Calculated properties

Within HISS+SOC, Rb$_2$SbF$_5$ in Cmcm is found to have a theoretical min. direct gap of 6.775 eV. Within DFT-r2SCAN, Zn substituting for Pd in L12 FePd3 in Pm-3m (1 in 24) is found to have a length of lattice vector a of 3.857 angstrom, a mean distance between the dopant and its 12 nearest neighbours of 2.711 angstrom and a relative change in mean atomic volume of -0.273 %. Pt$_2$NiAg in R$\bar{3}$m was studied in DFT-r2SCAN, where its V/N equals 14.8 Å³ per atom. Pd$_7$SnGe$_2$(100) surface in I4/mmm (6.0 Å film) was studied in r2SCAN+SOC, where its density of states within about 0.2 eV of the Fermi energy equals 0.343 states/eV per atom.